DFT results

Compound & Case & Method & Remark & Electron-impact ionization rate constant (Maxwellian EEDF, Te = 2 eV) [m³/s] & Electron-impact ionization rate constant (Maxwellian EEDF, Te = 3 eV) [m³/s] & Electron-impact ionization rate constant (Maxwellian EEDF, Te = 5 eV) [m³/s] & Electron-impact ionization rate constant (Maxwellian EEDF, Te = 10 eV) [m³/s] \\
\hline
gaseous CCl2I2 & name: dichlorodiiodomethane & binary-encounter-Bethe (BEB) theory on Hartree-Fock orbitals with an ωB97M-V threshold & not checked against measurements & 6.5e-16 & 5e-15 & 3e-14 & 1.4e-13 \\
gaseous VO(OiPr)2 & name: diisopropoxooxovanadium & binary-encounter-Bethe (BEB) theory on Hartree-Fock orbitals with an ωB97M-V threshold & not checked against measurements; Hartree-Fock's electronic state may differ from DFT's & 2.8e-16 & 2.7e-15 & 2.1e-14 & 1.3e-13 \\
gaseous AlH2(NMe2) & name: (dimethylamido)dihydridoaluminium & binary-encounter-Bethe (BEB) theory on Hartree-Fock orbitals with an ωB97M-V threshold & not checked against measurements & 3.9e-16 & 2.8e-15 & 1.7e-14 & 8.4e-14 \\
gaseous Zr(NMe2)2 & name: bis(dimethylamido)zirconium & binary-encounter-Bethe (BEB) theory on Hartree-Fock orbitals with an ωB97M-V threshold & not checked against measurements; its ionization threshold is unsure; Hartree-Fock's electronic state may differ from DFT's; a ground state's spin is unsure; spin-contaminated & 2.8e-15 & 1.1e-14 & 4.5e-14 & 1.8e-13 \\
gaseous CrOCl & name: chlorooxochromium & binary-encounter-Bethe (BEB) theory on Hartree-Fock orbitals with an ωB97M-V threshold & not checked against measurements; its ionization threshold is unsure; Hartree-Fock's electronic state may differ from DFT's & 1.3e-16 & 1.2e-15 & 8.8e-15 & 4.8e-14 \\
gaseous Ir(OAc)2 & name: bis(acetato)iridium & binary-encounter-Bethe (BEB) theory on Hartree-Fock orbitals with an ωB97M-V threshold & not checked against measurements; Hartree-Fock's electronic state may differ from DFT's & 3.5e-16 & 2.8e-15 & 1.9e-14 & 1.1e-13 \\
gaseous SiMe2(NHSiMe3) & name: dimethyl(trimethylsilylamido)silicon & binary-encounter-Bethe (BEB) theory on Hartree-Fock orbitals with an ωB97M-V threshold & not checked against measurements & 1.1e-15 & 5.9e-15 & 3.3e-14 & 1.6e-13 \\
gaseous AlF(OH) & name: fluoro(hydroxo)aluminium & binary-encounter-Bethe (BEB) theory on Hartree-Fock orbitals with an ωB97M-V threshold & not checked against measurements & 2e-16 & 1.2e-15 & 6.9e-15 & 3.4e-14 \\
gaseous S2F10 & name: disulfur decafluoride & binary-encounter-Bethe (BEB) theory on Hartree-Fock orbitals with an ωB97M-V threshold & not checked against measurements; its ionization threshold is unsure & 1.3e-17 & 2.4e-16 & 3.6e-15 & 3.8e-14 \\
gaseous SiHMe2Cl & name: chlorodimethylsilane & binary-encounter-Bethe (BEB) theory on Hartree-Fock orbitals with an ωB97M-V threshold & not checked against measurements & 2.1e-16 & 2.1e-15 & 1.5e-14 & 8.4e-14 \\
gaseous BCl3(NH3) & name: amminetrichloroboron & binary-encounter-Bethe (BEB) theory on Hartree-Fock orbitals with an ωB97M-V threshold & not checked against measurements & 2.7e-16 & 2.5e-15 & 1.8e-14 & 9.7e-14 \\
gaseous C2HCl3 & name: trichloroethylene & binary-encounter-Bethe (BEB) theory on Hartree-Fock orbitals with an ωB97M-V threshold & not checked against measurements & 2.6e-16 & 2.2e-15 & 1.5e-14 & 8.4e-14 \\